Calculated properties

LaMnGa2 (P4/mmm) | DFT-PBEsol | magnetic moment: 0.8 μB/atom
YMnCo (Imma), +2% (001) biaxial strain | DFT-PBEsol | magnetic moment: 0.9 μB/atom
Er2Si2O7 (C2/m) | DFT-HSE06 | magnetic moment: 0.5 μB/atom
CrN (I4/mmm) | PW91 | magnetic moment: 0.0 μB/atom
CsCl-type CoAl | DFT (LDA) (remark: doubtful) | magnetic moment: 0.0 μB/atom
NaCrO2 (C2/m), +3% (001) biaxial strain | DFT (LDA) | magnetic moment: 0.0 μB/atom
MnCo4Ni3 (P-4m2), [001] axis strained uniaxially by +1% | DFT-PBEsol | magnetic moment: 1.4 μB/atom
Cu2MnGaSe4 (I-4), +0.8% (001) biaxial strain | DFT-PBE | magnetic moment: 0.5 μB/atom
Co3Ni (P2/m) | DFT-r2SCAN | magnetic moment: 1.5 μB/atom
β-Mn2V2O7 (C2/m), +1% biaxial strain in the (100) plane | DFT-r2SCAN | magnetic moment: 0.9 μB/atom
MnBi2O4 (P4/ncc) | PBE+U | magnetic moment: 0.0 μB/atom
CrFeAs2 (P-3m1) | WC | magnetic moment: 0.6 μB/atom
BaLaFe2O6 (Fm-3m), -3% uniaxial strain along [111] | DFT-PBE | magnetic moment: 0.7 μB/atom
Gd2EuO3 (Imm2), +4.5% uniaxial strain along [100], other dimensions held | DFT-r2SCAN | magnetic moment: 0.0 μB/atom
rutile MoO2 (P42/mnm), [001] axis strained uniaxially by +3.6% | DFT-r2SCAN | magnetic moment: 0.7 μB/atom
MnCo7 (P4/mmm), +2.4% biaxial strain in the (001) plane | DFT-PBE | magnetic moment: 1.5 μB/atom
Ni3Fe (R-3m) | DFT-PBE | magnetic moment: 1.1 μB/atom [experiment: Ni3Fe (Cu3Au type, Pm-3m): saturation moment per atom = 1.2 μB (ordered, approximate)]
Co3Sn2S2 (R-3m) | optB88-vdW | magnetic moment: 0.1 μB/atom [experiment: saturation moment per atom = 0.124 μB (shandite, single crystal)]
CuZnS2 (P-6m2) | r2SCAN+D3(BJ) | magnetic moment: 0.2 μB/atom
LiPdVF6 (P-31c) | PBE+U | magnetic moment: 0.0 μB/atom
VS2, 2D sheet | WC (remark: doubtful) | magnetic moment: 0.1 μB/atom
VSe2, 2D sheet | DFT-PBEsol (remark: doubtful) | magnetic moment: 0.1 μB/atom
BaSrRu2O6 (P4/mmm), [110] axis strained uniaxially by +2% | LAK | magnetic moment: 0.4 μB/atom
Ti2VS2Se4 (P3m1), [1-100] axis strained uniaxially by +0.75% | PBE+D3(BJ) | magnetic moment: 0.1 μB/atom
CrNbCSi (R3m), ε_biax = -2.4% in the (0001) plane, all other strains zero | vdW-DF-cx | magnetic moment: 0.0 μB/atom
Co2RuAl (Fm-3m) | DFT-PBE | magnetic moment: 1.1 μB/atom
FeCoPtNi5 (P4/mmm), +1.2% uniaxial strain along [110] | DFT-PBE | magnetic moment: 1.0 μB/atom
FeSb (Cmcm), -0.5% (001) biaxial strain | DFT-PBEsol | magnetic moment: 0.0 μB/atom
Ba2HfVO6 (P4/mmm) | HSEsol | magnetic moment: 0.1 μB/atom
TaVS5 (Pmm2) | DFT-r2SCAN | magnetic moment: 0.0 μB/atom
InVCSn (P3m1), pressurized to 2 GPa | DFT-r2SCAN | magnetic moment: 0.4 μB/atom
TaMnGe4 (C2/m), [010] axis strained uniaxially by +2.4% | DFT-PBE | magnetic moment: 0.2 μB/atom